First-principles data

CoFeLuTi (F-43m) | r²SCAN | D_calc: 9.24 g/cm3 | E_coh: 4.65 eV per atom | electronic density of states at the Fermi level N(EF): 0.345 per eV per atom